Relaxed structures from a DFT study of the reaction Si-H + H2S → Si-SH + H2 of one molecule with one Si-H bond in hydrogenated amorphous silicon, with 10% H (modelled as H12Si108)

They can include metastable forms, forms that only their symmetry keeps from distorting, and reference structures, such as a clean host or a free molecule. Many lattices were held, and may come from another functional. Learned potentials proposed many of the starting structures, and made any amorphous part.

A cell of the film with the gas or its products, at a minimum along the reaction's path (14 H, 1 S and 108 Si atoms), relaxed in r2SCAN+rVV10:
123
Lattice="12.8895 0.1706 -0.2173 0.1676 13.565 -0.2378 -0.2162 -0.2357 13.3633" pbc="T T T"
Si 12.635 1.748 -0.22
Si 3.995 8.927 0.161
Si 11.5 10.611 0.241
Si 4.777 13.194 0.226
Si 6.188 6.125 0.414
Si 8.452 5.282 0.594
H 11.024 7.154 0.67
Si 9.539 7.347 0.696
Si 0.879 11.026 0.725
H 12.632 4.795 1.115
H 11.314 13.374 1.06
Si 7.195 9.893 1.239
Si 3.171 3.312 1.26
H 1.859 4.038 1.275
Si 8.556 13.286 1.252
S 11.409 4.292 1.369
Si 6.548 12.104 1.368
Si 5.676 8.142 1.553
Si 12.035 0.903 1.843
Si 7.12 1.781 1.767
Si 4.789 4.91 1.844
Si 2.735 9.954 1.876
Si 3.173 13.33 1.953
Si 0.959 12.772 2.234
H 11.122 5.262 2.257
Si 9.059 9.022 2.332
Si 8.161 3.758 2.362
Si 10.875 10.503 2.565
Si 3.374 1.81 3.065
H 11.028 6.772 3.069
Si 9.683 12.562 3.196
Si 3.886 11.589 3.316
Si 3.543 6.119 3.356
Si 2.498 8.156 3.446
Si 5.605 1.385 3.646
H 0.015 4.58 3.611
Si 6.418 4.706 3.569
Si 6.011 12.535 3.581
Si 10.734 1.029 3.748
Si 4.902 8.11 3.806
Si 9.375 2.855 4.137
Si 12.409 10.332 4.443
Si 10.528 6.786 4.481
Si 8.608 8.139 4.45
Si 0.679 12.226 4.529
Si 6.656 6.834 4.673
Si 7.987 11.994 4.759
Si 0.475 4.631 5.019
Si 2.784 4.686 5.131
Si 2.735 2.277 5.28
Si 5.94 3.151 5.25
Si 1.094 8.374 5.316
Si 2.851 11.973 5.345
Si 10.105 4.68 5.364
Si 12.159 0.664 5.491
Si 12.52 6.812 5.681
Si 7.945 2.156 5.863
Si 8.614 10.027 5.9
Si 0.512 2.511 6.04
H 11.264 4.194 6.178
Si 10.934 10.656 6.246
Si 7.587 0.02 6.691
Si 3.377 0.443 6.728
Si 6.788 6.265 6.929
Si 11.372 12.909 6.919
Si 3.34 10.372 6.974
Si 2.781 8.069 7.092
Si 5.343 4.45 7.211
Si 8.863 5.235 7.216
Si 3.307 5.62 7.205
Si 5.634 13.489 7.492
Si 8.391 3.1 7.912
Si 12.106 7.281 7.956
Si 12.12 9.616 7.965
Si 7.376 10.047 7.958
Si 5.282 11.225 8.101
Si 9.429 13.312 8.1
Si 1.296 10.652 8.242
Si 0.831 2.853 8.353
Si 6.676 7.891 8.638
Si 0.357 12.738 8.586
Si 1.931 0.803 8.693
Si 10.18 6.213 8.837
Si 6.334 3.295 8.998
Si 2.139 4.681 9.109
Si 9.78 1.855 9.254
Si 8.955 11.288 9.32
Si 2.586 7.951 9.492
Si 11.882 2.923 9.643
Si 5.528 1.168 9.727
Si 0.812 6.485 9.777
Si 11.106 10.404 9.931
Si 8.274 6.89 9.996
Si 4.866 7.584 10.137
Si 2.205 10.075 10.274
Si 4.345 10.977 10.261
Si 7.214 4.822 10.545
Si 12.318 12.404 10.458
Si 3.3 0.957 10.651
H 12.566 2.096 10.69
Si 10.915 4.888 10.668
Si 3.346 4.532 11.256
Si 9.002 1.742 11.428
Si 8.081 11.825 11.414
Si 6.979 0.484 11.483
Si 5.324 5.737 11.497
Si 12.299 6.708 11.467
Si 3.411 12.555 11.618
Si 11.043 8.832 11.734
Si 5.098 9.332 11.651
Si 8.967 4.061 11.908
Si 8.836 8.078 11.946
Si 1.311 11.493 11.937
Si 10.81 0.318 11.968
H 2.38 5.291 12.12
Si 7.278 9.783 12.301
Si 3.633 2.506 12.411
H 12.44 2.969 12.877
Si 9.849 12.272 12.935
H 0.138 6.246 12.957
H 0.903 0.83 13.054
H 2.842 7.614 13.062
Si 5.589 1.35 13.201

A cell of the film with the gas or its products, at a minimum along the reaction's path (14 H, 1 S and 108 Si atoms), relaxed in r2SCAN+rVV10:
123
Lattice="12.8895 0.1706 -0.2173 0.1676 13.565 -0.2378 -0.2162 -0.2357 13.3633" pbc="T T T"
H 11.976 3.391 -0.217
Si 12.369 1.959 -0.114
Si 3.985 8.867 0.165
Si 11.487 10.563 0.242
Si 4.767 13.132 0.22
Si 6.194 6.059 0.411
Si 8.454 5.193 0.602
H 11.02 6.992 0.638
Si 9.548 7.247 0.698
Si 0.862 10.99 0.731
H 11.26 13.328 1.081
Si 3.179 3.258 1.228
H 1.884 3.995 1.194
Si 7.193 9.824 1.234
Si 8.537 13.221 1.254
Si 6.535 12.034 1.365
Si 5.671 8.076 1.551
Si 7.107 1.718 1.76
Si 4.792 4.847 1.836
H 0.347 7.653 1.767
Si 11.957 0.868 1.871
Si 2.727 9.912 1.875
Si 3.156 13.288 1.937
H 12.62 7.789 1.975
Si 0.931 12.766 2.206
Si 9.058 8.944 2.322
Si 8.167 3.68 2.37
H 0.118 5.221 2.393
Si 10.856 10.445 2.562
S 12.556 4.274 2.779
Si 3.358 1.767 3.045
H 10.885 6.614 2.983
Si 9.649 12.49 3.205
Si 3.526 6.064 3.33
Si 3.861 11.549 3.309
Si 2.515 8.12 3.454
Si 5.585 1.33 3.633
Si 6.417 4.647 3.563
Si 5.988 12.478 3.574
Si 10.69 0.948 3.792
Si 4.901 8.03 3.804
Si 9.343 2.78 4.161
Si 10.478 6.692 4.415
Si 8.597 8.083 4.448
Si 12.393 10.28 4.433
Si 0.655 12.183 4.504
Si 6.656 6.772 4.674
Si 7.954 11.925 4.761
Si 0.434 4.53 4.972
Si 2.749 4.622 5.088
Si 5.913 3.096 5.244
Si 2.716 2.216 5.263
Si 1.069 8.31 5.3
Si 2.822 11.923 5.336
Si 10.063 4.619 5.362
Si 12.142 0.597 5.507
Si 12.475 6.744 5.609
Si 7.903 2.092 5.872
Si 8.6 9.964 5.9
Si 0.496 2.44 6.051
H 11.247 4.15 6.151
Si 10.922 10.599 6.242
Si 7.73 13.518 6.453
Si 3.357 0.387 6.719
Si 6.762 6.202 6.93
Si 11.359 12.844 6.932
Si 3.311 10.317 6.965
Si 2.748 8.014 7.082
Si 5.307 4.391 7.2
Si 8.834 5.165 7.217
Si 3.259 5.558 7.17
Si 5.609 13.424 7.487
Si 8.363 3.034 7.919
Si 12.079 7.215 7.905
Si 12.105 9.558 7.963
Si 7.358 9.985 7.955
Si 5.258 11.16 8.095
Si 9.409 13.248 8.098
Si 1.277 10.598 8.246
Si 0.81 2.795 8.362
Si 6.654 7.832 8.636
Si 0.338 12.684 8.601
Si 1.914 0.744 8.688
Si 10.156 6.163 8.815
Si 6.303 3.237 8.998
Si 2.124 4.623 9.099
Si 9.762 1.79 9.251
Si 8.941 11.223 9.317
Si 2.561 7.892 9.486
Si 5.505 1.103 9.718
Si 11.86 2.871 9.653
Si 0.782 6.425 9.742
Si 11.099 10.36 9.938
Si 8.259 6.835 9.988
Si 4.845 7.522 10.133
Si 2.187 10.017 10.277
Si 4.33 10.912 10.26
Si 7.199 4.767 10.538
Si 12.309 12.377 10.482
Si 3.284 0.894 10.642
Si 10.885 4.839 10.643
H 12.536 2.091 10.742
Si 3.34 4.47 11.244
Si 8.968 1.667 11.413
Si 12.279 6.647 11.44
Si 8.07 11.754 11.41
Si 6.956 0.405 11.467
Si 5.314 5.68 11.497
Si 5.086 9.267 11.649
Si 3.399 12.496 11.615
Si 11.035 8.776 11.735
Si 8.952 3.986 11.896
Si 8.835 7.998 11.95
Si 1.299 11.443 11.944
Si 10.795 0.293 12.001
H 2.369 5.22 12.11
Si 7.272 9.704 12.296
Si 3.64 2.439 12.393
H 0.131 6.158 12.915
Si 9.83 12.221 12.935
H 2.823 7.559 13.071
Si 5.587 1.282 13.187
H 0.72 1.421 13.155

A cell of the film after the reaction, with the volatile product taken out (12 H, 1 S and 108 Si atoms), relaxed in r2SCAN+rVV10:
121
Lattice="12.8895 0.1706 -0.2173 0.1676 13.565 -0.2378 -0.2162 -0.2357 13.3633" pbc="T T T"
H 11.978 3.39 -0.217
Si 12.37 1.958 -0.113
Si 3.982 8.866 0.159
Si 11.484 10.561 0.241
Si 4.767 13.133 0.22
Si 6.203 6.065 0.415
Si 8.47 5.202 0.606
H 11.054 7.036 0.683
Si 9.572 7.257 0.713
Si 0.857 10.987 0.728
H 11.259 13.328 1.082
Si 3.184 3.255 1.227
H 1.891 3.995 1.192
Si 7.189 9.826 1.238
Si 8.537 13.222 1.255
Si 6.534 12.036 1.365
Si 5.666 8.08 1.551
Si 7.11 1.721 1.762
Si 4.801 4.842 1.834
Si 11.957 0.867 1.872
Si 2.717 9.903 1.869
Si 3.155 13.283 1.936
Si 0.929 12.762 2.205
Si 9.052 8.947 2.331
Si 8.168 3.685 2.371
H 0.168 5.231 2.398
Si 10.854 10.441 2.563
S 12.567 4.292 2.775
Si 3.358 1.763 3.044
H 10.884 6.611 2.99
Si 9.649 12.488 3.205
Si 3.524 6.053 3.324
Si 3.857 11.541 3.305
Si 2.484 8.1 3.433
Si 5.585 1.328 3.634
Si 6.417 4.647 3.568
Si 5.985 12.475 3.575
Si 10.687 0.948 3.791
Si 4.88 8.038 3.8
Si 9.342 2.781 4.163
Si 10.471 6.689 4.419
Si 12.393 10.277 4.432
Si 8.587 8.08 4.453
Si 0.653 12.181 4.503
Si 6.637 6.775 4.676
Si 7.953 11.923 4.762
Si 0.433 4.53 4.975
Si 2.748 4.619 5.09
Si 5.911 3.094 5.245
Si 2.714 2.214 5.261
Si 1.064 8.305 5.296
Si 2.821 11.921 5.333
Si 10.062 4.618 5.369
Si 12.14 0.595 5.506
Si 12.469 6.743 5.612
Si 7.902 2.092 5.874
Si 8.597 9.963 5.903
Si 0.494 2.439 6.05
H 11.242 4.148 6.163
Si 10.921 10.596 6.242
Si 7.729 13.517 6.454
Si 3.356 0.386 6.718
Si 6.757 6.204 6.933
Si 11.357 12.842 6.931
Si 3.309 10.315 6.962
Si 2.748 8.011 7.078
Si 5.306 4.39 7.204
Si 8.83 5.167 7.221
Si 3.26 5.557 7.17
Si 5.609 13.422 7.486
Si 8.361 3.035 7.92
Si 12.079 7.215 7.909
Si 12.105 9.557 7.963
Si 7.357 9.985 7.958
Si 5.256 11.158 8.094
Si 9.408 13.249 8.098
Si 1.277 10.597 8.245
Si 0.81 2.795 8.361
Si 6.657 7.831 8.642
Si 0.338 12.683 8.599
Si 1.913 0.743 8.686
Si 10.156 6.163 8.819
Si 6.302 3.236 9.002
Si 2.125 4.623 9.099
Si 9.762 1.791 9.252
Si 8.94 11.225 9.318
Si 2.564 7.891 9.483
Si 5.505 1.101 9.719
Si 11.861 2.872 9.654
Si 0.785 6.425 9.744
Si 11.097 10.362 9.935
Si 8.261 6.834 9.996
Si 4.846 7.523 10.136
Si 2.188 10.015 10.276
Si 4.33 10.912 10.259
Si 7.201 4.765 10.543
Si 12.31 12.377 10.481
Si 3.283 0.892 10.642
Si 10.888 4.841 10.646
H 12.537 2.09 10.742
Si 3.343 4.469 11.245
Si 8.969 1.667 11.415
Si 12.283 6.651 11.444
Si 8.072 11.752 11.412
Si 6.957 0.404 11.468
Si 5.316 5.681 11.502
Si 5.089 9.269 11.65
Si 3.399 12.495 11.615
Si 11.036 8.779 11.732
Si 8.956 3.987 11.899
Si 1.298 11.441 11.942
Si 10.797 0.292 12.001
Si 8.842 7.996 11.959
H 2.368 5.216 12.11
Si 7.275 9.702 12.3
Si 3.644 2.439 12.392
H 0.132 6.173 12.924
Si 9.831 12.221 12.936
H 2.829 7.554 13.058
Si 5.59 1.282 13.188
H 0.721 1.42 13.158

A cell of the film with the gas or its products, at a minimum along the reaction's path (14 H, 1 S and 108 Si atoms), relaxed in r2SCAN+rVV10:
123
Lattice="12.8895 0.1706 -0.2173 0.1676 13.565 -0.2378 -0.2162 -0.2357 13.3633" pbc="T T T"
Si 4.035 8.933 0.043
Si 11.541 10.624 0.119
Si 4.834 13.217 0.107
Si 6.275 6.147 0.3
Si 8.549 5.295 0.484
H 11.082 7.253 0.524
Si 9.598 7.385 0.576
Si 0.915 11.057 0.607
S 12.537 5.007 0.963
H 11.302 13.416 0.977
Si 3.288 3.323 1.134
H 2.009 4.079 1.135
Si 7.233 9.917 1.117
Si 8.602 13.3 1.14
Si 6.593 12.125 1.256
Si 5.724 8.158 1.435
H 11.31 4.802 1.482
Si 7.178 1.8 1.642
Si 4.889 4.92 1.728
H 12.751 6.089 1.737
Si 12.016 0.947 1.754
Si 2.775 9.976 1.752
Si 3.217 13.361 1.819
Si 0.99 12.838 2.079
Si 8.241 3.766 2.249
Si 9.093 9.047 2.212
Si 10.915 10.519 2.443
Si 3.431 1.829 2.948
H 10.978 6.664 2.882
Si 9.719 12.573 3.09
Si 3.589 6.12 3.21
Si 3.921 11.617 3.186
Si 2.549 8.168 3.311
H 12.727 4.554 3.402
Si 5.659 1.4 3.525
Si 6.499 4.728 3.457
Si 6.051 12.549 3.467
Si 10.762 1.032 3.685
Si 4.943 8.108 3.686
Si 9.41 2.861 4.045
Si 10.55 6.763 4.308
Si 8.658 8.153 4.326
Si 12.458 10.351 4.309
Si 0.717 12.257 4.382
Si 6.708 6.855 4.561
Si 8.022 11.996 4.644
Si 0.458 4.585 4.95
Si 2.778 4.692 4.967
Si 5.982 3.172 5.127
Si 2.778 2.288 5.165
Si 1.133 8.378 5.176
Si 2.886 11.998 5.214
Si 10.13 4.691 5.259
Si 12.211 0.67 5.4
Si 12.539 6.824 5.513
Si 7.971 2.169 5.759
Si 8.666 10.034 5.782
Si 0.571 2.496 5.994
H 11.314 4.209 6.041
Si 10.984 10.673 6.116
Si 7.63 0.028 6.572
Si 3.428 0.456 6.609
Si 6.831 6.278 6.814
Si 3.378 10.387 6.837
Si 11.422 12.913 6.814
Si 2.826 8.081 6.948
Si 3.329 5.623 7.047
Si 5.376 4.469 7.085
Si 8.902 5.242 7.114
Si 5.68 13.493 7.372
Si 8.431 3.109 7.806
Si 12.132 7.302 7.784
Si 12.162 9.634 7.838
Si 7.424 10.057 7.836
Si 5.323 11.229 7.973
Si 9.475 13.33 7.979
Si 1.341 10.662 8.116
Si 0.899 2.846 8.29
Si 6.724 7.904 8.521
Si 0.408 12.75 8.475
Si 1.996 0.797 8.591
Si 10.23 6.234 8.714
Si 6.369 3.312 8.883
Si 2.194 4.701 8.985
Si 9.834 1.871 9.137
Si 8.997 11.308 9.195
Si 2.64 7.966 9.349
Si 5.574 1.176 9.603
Si 11.934 2.945 9.557
Si 0.85 6.516 9.59
Si 11.148 10.436 9.8
Si 8.323 6.905 9.875
Si 4.915 7.588 10.014
Si 2.251 10.085 10.147
Si 4.39 10.984 10.135
Si 12.38 12.423 10.347
Si 7.273 4.834 10.43
Si 3.359 0.956 10.542
H 12.583 2.137 10.641
Si 10.985 4.929 10.553
Si 3.405 4.549 11.134
Si 9.046 1.736 11.301
Si 12.368 6.785 11.291
Si 8.116 11.828 11.288
Si 7.027 0.489 11.351
Si 5.386 5.751 11.387
Si 5.133 9.337 11.528
Si 3.47 12.558 11.507
Si 11.079 8.867 11.593
Si 9.04 4.065 11.784
Si 8.877 8.096 11.823
Si 1.365 11.503 11.822
Si 10.844 0.3 11.859
H 2.434 5.299 12
Si 7.31 9.792 12.178
Si 3.706 2.517 12.281
H 0.313 6.443 12.725
H 11.619 3.083 12.849
Si 9.873 12.264 12.819
H 2.882 7.618 12.949
H 0.756 1.568 13.018
Si 5.656 1.364 13.068
Si 12.18 1.734 13.091

A cell of the film with the gas or its products, at a minimum along the reaction's path (14 H, 1 S and 108 Si atoms), relaxed in r2SCAN+rVV10:
123
Lattice="12.8895 0.1706 -0.2173 0.1676 13.565 -0.2378 -0.2162 -0.2357 13.3633" pbc="T T T"
Si 12.425 2.004 -0.23
Si 4.06 8.875 0.061
Si 11.547 10.595 0.103
Si 4.821 13.15 0.098
Si 6.219 6.085 0.294
H 11.037 6.964 0.449
Si 8.476 5.208 0.462
Si 9.573 7.259 0.538
Si 0.932 11 0.599
H 11.305 13.399 0.953
Si 3.202 3.304 1.143
Si 7.248 9.833 1.104
Si 8.586 13.246 1.125
H 1.882 4.015 1.158
Si 6.593 12.046 1.238
Si 5.732 8.091 1.48
Si 7.161 1.742 1.639
Si 4.816 4.901 1.744
Si 12.032 0.904 1.76
S 0.407 7.45 1.776
Si 2.81 9.931 1.766
Si 3.216 13.291 1.823
Si 0.989 12.775 2.076
Si 8.222 3.702 2.247
H 12.308 8.28 2.221
Si 9.132 8.959 2.181
H 0.116 6.267 2.37
Si 10.904 10.495 2.429
Si 3.411 1.775 2.922
H 10.891 6.401 2.857
Si 2.3 8.033 3.136
Si 9.693 12.526 3.079
H 12.826 4.612 3.173
Si 3.925 11.549 3.2
Si 3.671 6.197 3.281
Si 6.475 4.668 3.436
Si 6.045 12.488 3.447
Si 5.639 1.346 3.509
Si 10.749 0.973 3.673
Si 4.984 8.141 3.761
Si 9.404 2.805 4.045
Si 10.547 6.64 4.293
Si 8.7 8.073 4.303
Si 12.444 10.312 4.313
Si 0.717 12.205 4.377
Si 6.742 6.81 4.502
Si 8.008 11.928 4.635
Si 0.476 4.549 4.793
Si 2.789 4.664 4.932
Si 2.783 2.249 5.136
Si 5.962 3.114 5.11
Si 1.127 8.334 5.153
Si 2.882 11.95 5.216
Si 10.14 4.597 5.306
Si 12.205 0.618 5.381
Si 12.548 6.758 5.449
Si 7.949 2.104 5.746
Si 8.669 9.961 5.763
Si 0.554 2.468 5.896
H 11.29 4.117 6.134
Si 10.974 10.625 6.117
Si 7.778 13.527 6.327
Si 3.413 0.416 6.595
Si 6.808 6.235 6.761
Si 3.374 10.339 6.835
Si 11.415 12.869 6.806
Si 2.82 8.036 6.917
Si 3.301 5.571 7.029
Si 5.354 4.425 7.058
Si 8.852 5.174 7.101
Si 5.659 13.446 7.37
Si 12.117 7.231 7.741
Si 8.394 3.043 7.8
Si 12.158 9.577 7.829
Si 7.416 9.998 7.819
Si 5.318 11.178 7.969
Si 9.46 13.262 7.968
Si 1.331 10.617 8.11
Si 0.852 2.818 8.214
Si 6.697 7.847 8.488
Si 0.394 12.704 8.473
Si 1.962 0.771 8.56
Si 10.194 6.183 8.666
Si 6.332 3.268 8.865
Si 2.17 4.641 8.958
Si 9.803 1.803 9.123
Si 8.992 11.24 9.19
Si 2.607 7.915 9.326
Si 11.9 2.891 9.506
Si 5.542 1.137 9.599
Si 0.825 6.447 9.568
Si 8.302 6.86 9.844
Si 11.154 10.383 9.809
Si 4.888 7.542 9.99
Si 2.24 10.033 10.14
Si 4.381 10.93 10.134
Si 7.235 4.797 10.405
Si 12.365 12.405 10.358
Si 3.322 0.927 10.529
Si 10.918 4.858 10.485
H 12.577 2.119 10.6
Si 3.377 4.497 11.115
Si 6.997 0.441 11.348
Si 9.015 1.692 11.289
Si 12.322 6.655 11.255
Si 8.114 11.781 11.281
Si 5.35 5.706 11.371
Si 5.131 9.278 11.523
Si 3.454 12.519 11.487
Si 11.088 8.792 11.602
Si 8.991 4.013 11.755
Si 8.881 8.027 11.8
Si 1.357 11.458 11.81
Si 10.851 0.328 11.883
H 2.405 5.262 11.968
Si 7.318 9.727 12.165
Si 3.664 2.479 12.293
H 0.209 6.108 12.683
Si 9.879 12.249 12.803
H 0.773 1.478 13.026
H 11.81 3.202 13.044
H 2.882 7.576 12.971
Si 5.624 1.313 13.074

A cell of the film with the gas or its products, at a minimum along the reaction's path (14 H, 1 S and 108 Si atoms), relaxed in r2SCAN+rVV10:
123
Lattice="12.8895 0.1706 -0.2173 0.1676 13.565 -0.2378 -0.2162 -0.2357 13.3633" pbc="T T T"
Si 12.387 2.024 -0.172
H 2.921 5.725 0.117
Si 4.065 8.936 0.116
Si 11.49 10.587 0.156
Si 4.785 13.108 0.158
Si 6.204 6.068 0.354
Si 8.473 5.209 0.525
H 11.04 7.049 0.593
Si 9.563 7.272 0.619
Si 0.865 11.027 0.664
H 11.276 13.413 1.012
Si 3.208 3.196 1.214
Si 7.242 9.839 1.174
Si 8.56 13.225 1.194
H 1.862 3.823 1.34
Si 6.558 12.033 1.308
Si 5.721 8.101 1.493
Si 7.141 1.714 1.712
Si 11.992 0.926 1.821
Si 4.803 4.837 1.775
Si 2.732 9.927 1.799
Si 3.181 13.262 1.88
Si 0.943 12.793 2.144
Si 8.188 3.694 2.303
Si 9.094 8.951 2.258
Si 10.885 10.452 2.486
H 10.935 6.503 2.914
Si 3.433 1.717 3.007
Si 9.673 12.491 3.138
H 12.785 4.614 3.212
Si 3.538 6.07 3.261
Si 3.877 11.53 3.257
Si 2.502 8.113 3.352
Si 6.432 4.653 3.496
Si 6.013 12.451 3.522
Si 5.645 1.299 3.595
Si 10.702 0.956 3.731
Si 4.899 8.062 3.724
Si 9.365 2.793 4.102
Si 10.506 6.661 4.337
Si 8.618 8.063 4.369
Si 12.416 10.289 4.359
Si 0.666 12.197 4.438
Si 6.644 6.787 4.594
Si 7.982 11.911 4.698
Si 0.409 4.54 4.834
Si 2.724 4.626 5.007
Si 2.723 2.22 5.194
Si 5.92 3.103 5.173
Si 1.086 8.319 5.219
Si 10.089 4.61 5.333
Si 2.83 11.937 5.273
Si 12.151 0.606 5.444
Si 12.501 6.745 5.523
Si 7.911 2.104 5.805
Si 8.626 9.947 5.832
Si 0.494 2.462 5.95
H 11.224 4.142 6.192
Si 10.942 10.599 6.169
Si 7.736 13.526 6.371
Si 3.363 0.403 6.658
Si 6.721 6.224 6.849
Si 3.31 10.326 6.899
Si 11.363 12.85 6.862
Si 2.744 8.022 7.026
Si 5.286 4.398 7.125
Si 8.786 5.186 7.125
Si 3.24 5.565 7.095
Si 5.619 13.442 7.417
Si 12.102 7.207 7.825
Si 8.354 3.055 7.852
Si 12.119 9.558 7.892
Si 7.358 9.994 7.876
Si 5.263 11.177 8.011
Si 9.408 13.27 8.014
Si 1.28 10.615 8.18
Si 0.808 2.814 8.271
Si 0.343 12.703 8.531
Si 1.915 0.767 8.622
Si 6.634 7.849 8.564
Si 10.134 6.189 8.692
Si 6.292 3.256 8.926
Si 2.118 4.64 9.043
Si 9.763 1.807 9.173
Si 8.932 11.254 9.228
Si 2.55 7.911 9.437
Si 11.855 2.895 9.559
Si 5.508 1.115 9.656
Si 0.766 6.449 9.725
Si 11.084 10.409 9.835
Si 8.261 6.865 9.896
Si 4.839 7.558 10.086
Si 2.2 10.049 10.21
Si 4.339 10.939 10.175
Si 7.207 4.799 10.447
Si 12.312 12.414 10.414
Si 10.828 4.851 10.507
Si 3.288 0.906 10.58
H 12.532 2.134 10.661
Si 3.47 4.399 11.141
Si 8.973 1.684 11.338
Si 12.104 6.709 11.319
Si 8.098 11.779 11.338
Si 6.969 0.415 11.399
Si 5.353 5.721 11.432
Si 3.411 12.508 11.542
Si 10.959 8.845 11.616
Si 5.108 9.321 11.578
Si 8.941 4.001 11.805
Si 10.814 0.339 11.947
Si 8.8 8.023 11.873
Si 1.303 11.478 11.873
Si 7.281 9.745 12.231
Si 3.701 2.414 12.355
S 1.936 5.262 12.385
H 1.077 8.502 12.387
H 12.548 6.44 12.705
Si 9.852 12.251 12.866
H 3.012 7.576 12.993
H 0.815 8.113 12.97
Si 5.618 1.248 13.147
H 0.734 1.488 13.085
H 11.771 3.22 13.095

A cell of the film after the reaction, with the volatile product taken out (12 H, 1 S and 108 Si atoms), relaxed in r2SCAN+rVV10:
121
Lattice="12.8895 0.1706 -0.2173 0.1676 13.565 -0.2378 -0.2162 -0.2357 13.3633" pbc="T T T"
H 11.995 3.446 -0.257
Si 12.391 2.014 -0.167
H 2.919 5.733 0.091
Si 4.002 8.948 0.095
Si 11.486 10.584 0.159
Si 4.784 13.101 0.159
Si 6.197 6.051 0.345
Si 8.47 5.209 0.529
H 11.041 7.045 0.589
Si 9.564 7.271 0.617
Si 0.864 10.996 0.658
H 11.272 13.398 1.01
Si 3.203 3.191 1.208
Si 7.203 9.819 1.169
Si 8.554 13.218 1.195
H 1.858 3.822 1.329
Si 6.553 12.024 1.31
Si 5.666 8.08 1.462
Si 7.139 1.71 1.715
Si 11.992 0.909 1.82
Si 4.799 4.825 1.773
Si 2.729 9.932 1.821
Si 3.178 13.259 1.879
Si 0.943 12.772 2.135
Si 8.187 3.691 2.305
Si 9.071 8.945 2.252
Si 10.868 10.447 2.484
H 10.937 6.502 2.916
Si 3.426 1.714 3.006
Si 9.669 12.49 3.14
H 12.783 4.61 3.218
Si 3.53 6.06 3.254
Si 3.874 11.536 3.267
Si 2.498 8.107 3.355
Si 6.429 4.649 3.496
Si 6.012 12.452 3.524
Si 5.639 1.299 3.597
Si 10.703 0.953 3.73
Si 4.892 8.044 3.712
Si 9.367 2.793 4.102
Si 10.506 6.661 4.338
Si 8.617 8.061 4.367
Si 12.406 10.283 4.356
Si 0.662 12.189 4.433
Si 6.647 6.784 4.592
Si 7.98 11.913 4.702
Si 0.409 4.535 4.839
Si 2.724 4.62 5.005
Si 2.72 2.217 5.195
Si 5.922 3.101 5.175
Si 1.081 8.315 5.219
Si 10.09 4.61 5.337
Si 2.824 11.941 5.278
Si 12.151 0.601 5.442
Si 12.499 6.741 5.526
Si 7.915 2.105 5.805
Si 8.623 9.946 5.831
Si 0.492 2.457 5.954
H 11.23 4.138 6.185
Si 10.938 10.598 6.17
Si 7.738 13.53 6.376
Si 3.361 0.404 6.663
Si 6.736 6.224 6.852
Si 3.31 10.327 6.896
Si 11.364 12.848 6.864
Si 2.751 8.021 7.014
Si 5.296 4.4 7.129
Si 8.805 5.187 7.143
Si 3.248 5.564 7.088
Si 5.619 13.444 7.419
Si 12.109 7.209 7.827
Si 8.361 3.053 7.853
Si 12.119 9.559 7.89
Si 7.358 9.998 7.876
Si 5.262 11.178 8.009
Si 9.412 13.28 8.019
Si 1.28 10.613 8.178
Si 0.81 2.814 8.274
Si 0.345 12.702 8.532
Si 1.915 0.767 8.626
Si 6.643 7.851 8.566
Si 10.155 6.187 8.716
Si 6.3 3.255 8.93
Si 2.127 4.637 9.035
Si 9.773 1.818 9.181
Si 8.93 11.262 9.228
Si 2.565 7.907 9.421
Si 11.867 2.911 9.579
Si 5.51 1.115 9.66
Si 0.783 6.455 9.716
Si 11.081 10.418 9.829
Si 8.272 6.871 9.897
Si 4.845 7.551 10.083
Si 2.195 10.033 10.205
Si 4.333 10.933 10.171
Si 7.229 4.798 10.446
Si 12.316 12.411 10.415
Si 3.287 0.895 10.585
Si 10.871 4.878 10.556
H 12.546 2.132 10.668
Si 3.491 4.379 11.122
Si 8.978 1.69 11.342
Si 12.165 6.77 11.343
Si 8.094 11.776 11.341
Si 6.974 0.417 11.402
Si 5.364 5.709 11.422
Si 3.406 12.496 11.547
Si 10.966 8.865 11.613
Si 5.094 9.315 11.577
Si 8.959 4.008 11.816
Si 10.815 0.336 11.948
Si 8.808 8.028 11.873
Si 1.302 11.452 11.872
Si 7.27 9.74 12.23
Si 3.705 2.404 12.354
S 1.95 5.242 12.354
H 12.678 6.596 12.722
Si 9.85 12.251 12.868
H 2.804 7.706 12.958
Si 5.618 1.241 13.15
H 0.738 1.475 13.089
